Calculated properties

| compound | symmetry | functional | result |
|---|---|---|---|
| Sn2TeSe3 | Pm | r²SCAN+rVV10 | hole density of states mass 1.4 m_e; effective density of valence states at 300 K 4e+19 per cm³; distance to the next valence band 0.37 eV |
| (NH4)2Cd3(SO4)3(OH)2·2H2O | Cmc21 | r²SCAN+rVV10 | hole density of states mass 12 m_e; effective density of valence states at 300 K 1e+21 per cm³; distance to the next valence band 0.00 eV |
| SrMgI4 | P2/m | r²SCAN+rVV10 | hole density of states mass 1.4 m_e; effective density of valence states at 300 K 4.3e+19 per cm³; distance to the next valence band 0.10 eV |
| YVS4 | P-1 | r²SCAN+rVV10 | hole density of states mass 4.2 m_e; effective density of valence states at 300 K 2.2e+20 per cm³; distance to the next valence band 0.08 eV |
| MnSb2F12 | P-1 | r²SCAN+U+rVV10 | hole density of states mass 17 m_e; effective density of valence states at 300 K 1.8e+21 per cm³; distance to the next valence band of its spin 0.02 eV |
| MgTiI4 | P2/m | r²SCAN+U+rVV10 | hole density of states mass 5.5 m_e; effective density of valence states at 300 K 3.2e+20 per cm³; distance to the next valence band of its spin 0.07 eV |
| Ta3Br7 | Cmce | r²SCAN+rVV10 | hole density of states mass 9.8 m_e; effective density of valence states at 300 K 7.7e+20 per cm³; distance to the next valence band 0.00 eV |
| CaMgCl4 | P2/m | r²SCAN+rVV10 | hole density of states mass 2.5 m_e; effective density of valence states at 300 K 1e+20 per cm³; distance to the next valence band 0.31 eV |